DFT results

Ga4As3Bi (P-43m), Ge substituting for As, 1 in 12; r2SCAN; lattice constant a: 5.837 Å; mean distance from the doped site to its 4 nearest neighbours: 2.450 Å; change in volume per atom: -0.185 %
Co2CuAl2 (I4/mmm), (110) surface, 4.0 Å film; PBEsol; work function: 4.67 eV
ScHfCo2 (P4/mmm); PET-OMat-S (machine-learned potential); formation energy: -0.41 eV/atom
SrCuMnGe₂ (I-4m2, no. 119), (100) facet, 6.3 Å slab; PBEsol; work function: 3.65 eV
Rh2In5 (C2/m), (001) surface, 14.3 Å film; BEEF-vdW (remark: doubtful: it includes the strain energy of another functional's geometry); surface energy: 0.76 J/m2
V₄SbSe₈ (I-4m2, no. 119), neutral H interstitial, 26-atom supercell; PBEsol+DMFT; largest lasting moment of a d shell in the paramagnet: 1.037 μB; largest instantaneous moment of a d shell: 2.054 μB
Zr₂PdGe₂ (P4/mbm, no. 127), neutral vacant Ge site, 30-atom supercell; r2SCAN; mean outward shift of the defect site's first shell of neighbours: -0.047 Å; largest shift of a host atom: 0.169 Å
RbKBa₄Bi₂O₁₀ (C2/m, no. 12); r2SCAN; mean electron effective mass: 0.75 m_e
In₅PAsSb₃ (Imm2, no. 44), neutral vacant In site (site 3 of 5), 30 atoms per supercell, pure elements as reference; SG4 (remark: doubtful: it includes the strain energy of another functional's geometry); formation energy: 2.24 eV
Ti3Sn (Pm-3m), Bi substituting for Sn, 1 in 8; PBEsol; substitution energy: 0.77 eV
Hf₄NbC₅ (I4/m, no. 87), W incorporated on the Nb sublattice, 1-in-4 replacement; r2SCAN; lattice constant a: 7.265 Å; lattice constant c: 4.597 Å; mean distance from the doped site to its 6 nearest neighbours: 2.248 Å; change in volume per atom: -0.592 %
BaAu₂P₄ (Fddd, no. 70); HSE06; calculated smallest direct gap: 1.147 eV